ZrHfSi2O8 [I-4m2, #119] by B3LYP (remark: doubtful: it includes the strain energy of another functional's geometry) => energy of mixing from HfSiO4 and ZrSiO4 in the I41/amd structure 0.284 meV/atom